{"formula": "TiMgNa2Te4", "sg": "P2/m", "xc": "r2SCAN", "mean distance d_avg of the 6 nearest atoms from the Ti site [angstrom]": 2.830}
{"formula": "TiCd2O4", "sg": "C2/m", "xc": "r2SCAN", "mean distance d_avg of the 6 nearest atoms from the Ti site [angstrom]": 1.993}
{"formula": "TiSiO4", "sg": "P2/c", "xc": "r2SCAN", "mean distance d_avg of the 6 nearest atoms from the Ti site [angstrom]": 1.966}
{"formula": "Ti2S3Se", "sg": "C2/m", "xc": "r2SCAN+D3(BJ)", "mean distance d_avg of the 6 nearest atoms from the Ti site [angstrom]": 2.448}
{"formula": "Ti2N2O", "sg": "C2/m", "xc": "HSE06", "mean distance d_avg of the 6 nearest atoms from the Ti site [angstrom]": 2.034}
{"formula": "TiTa2N3", "sg": "Cm", "xc": "r2SCAN", "mean distance d_avg of the 6 nearest atoms from the Ti site [angstrom]": 2.199}